Computed values

When ZrNbW2Ge2 (No. 99) is calculated with TM, the ΔEf is -0.4 eV atom⁻¹.

When Na2ZrF6 (No. 189) is calculated with DFT-PBEsol, the C33 is 153.0 GPa, the C44 is 23.39 GPa, the isotropic Poisson ratio (VRH) is 0.304, the longitudinal sound velocity vl (polycrystalline) is 4.986 km s⁻¹, the transverse sound velocity vt of the polycrystalline aggregate is 2.647 km s⁻¹ and the Debye temperature from elastic wave velocities is 392.2 K.

When Hf3VC4 (No. 221) is calculated with PET-OMAD-S (machine-learned potential), the minimum optical phonon frequency ω_min at the Γ point (imaginary modes negative) is 124.0 cm^-1.

When Fe3Zn (No. 65) is calculated with optB86b-vdW+SOC (remark: doubtful), the total magnetic moment per atom is 0.7 μB per atom.

When Ta2NbC2N (No. 8) is calculated with DFT (r2SCAN), the density is 12.11 g/cm^3, the mean nearest-neighbour distance is 2.231 Å, the cell parameter a is 6.028 Å, the lattice parameter b is 5.731 Å, the c-axis length is 7.968 Å and the β (conventional cell) is 100.9 °.

We ran HSE03 on Lu2PdAg (P4/mmm) and found that its minimum optical phonon frequency ω_min at the Γ point (imaginary modes negative) is 66.82 cm^-1.

We ran DFT-PBEsol on Cs3TeO3F3 (R3) and found that its K0 is 31 GPa.

We ran DFT (r2SCAN) on ZrPt (No. 51) and found that its electronic density of states near the Fermi level (within about 0.2 eV) is 0.719 states/eV per atom and its Fermi-surface average of vF is 4.485 10⁵ m/s.

When InAl4As2Sb3 (No. 8) is calculated with rev-vdW-DF2, the hole effective mass mh* harmonically averaged over directions is 0.156 m_e.

We ran hybrid DFT (HSE06) on Ti2MnB6 (No. 166) and found that its electronic density of states near the Fermi level (within about 0.2 eV) is 0.293 states/eV per atom, its spin polarisation near the Fermi level is 78.63 % and its largest on-site spin moment is 3.737 Bohr magnetons.

We ran TM on ScInGaAl (No. 47) and found that its ΔEf is -0.4 eV atom⁻¹.

We ran DFT-PBEsol on Ca2LaTaO6 (C2/m) and found that its hole effective mass mh* harmonically averaged over directions is 2.207 m_e, its G_Hill is 52.27 GPa, its E_Hill is 139.3 GPa, its isotropic Poisson ratio (VRH) is 0.333 and its longitudinal sound velocity vl (polycrystalline) is 5.978 km s⁻¹.

When Cu2Bi2O2SSe (No. 99) (uniaxial [001] strain of +1.2%) is calculated with r2SCAN+D4, the V/N is 17 A^3/atom.

When CaSb2SnO6 (No. 146) ([1-100], [0001] shear strain component = +2.25%) is calculated with DFT-PBEsol, the minimum optical phonon frequency ω_min at the Γ point (imaginary modes negative) is 64.13 cm^-1, the one-third of the trace of the high-frequency dielectric tensor is 4.486 and the long-wavelength index of refraction (isotropic average) is 2.118.

When AgAlSeTe (No. 9) is calculated with DFT (LDA) (remark: doubtful: it includes the strain energy of another functional's geometry), the ΔEf is -0.4 eV atom⁻¹.

When PdF2-type MgF2 (pressurized to 2 GPa) is calculated with DFT (r2SCAN), the cell parameter a is 4.892 Å, the density is 3.536 g/cm^3, the mean nearest-neighbour distance is 1.998 Å, the smallest first-neighbour distance of magnesium is 1.998 Å, the longest Mg–neighbour distance in the first coordination sphere is 1.998 Å and the relative change in volume ΔV/V0 is -1.592 %. In experiments on MgF2 (sellaite, P42/mnm) at ambient pressure, the density is 3.15 g/cm³ (specific gravity).